SNF3 (Pnma) (at 2 GPa) was studied in rev-vdW-DF2, where its hole effective mass (harmonic mean over directions) equals 2.395 mₑ. Within r2SCAN, monoclinic CaNbVO6 (Cm) (applied [010]–[100] shear of +1.5%) (remark: doubtful) is found to have a hole effective mass (harmonic mean over directions) of 3.912 mₑ.